DFT results

[detailed balance with unit sticking on r²SCAN+rVV10//rev-vdW-DF2] AlH2(N(CH3)2) adsorbed on Mo(110) (remark: the same calculation in rev-vdW-DF2 missed its lab check on binding energies): log10(k_des/s⁻¹) at 200 °C = -19.5, log10(k_des/s⁻¹) at 300 °C = -13.0, log10(k_des/s⁻¹) at 400 °C = -8.4
[detailed balance with unit sticking on rev-vdW-DF2] CpH adsorbed on Si-terminated hexagonal MoSi2(10-11) (remark: this method missed its lab check on binding energies): log10(k_des/s⁻¹) at 200 °C = 4.5, log10(k_des/s⁻¹) at 300 °C = 6.8, log10(k_des/s⁻¹) at 400 °C = 8.3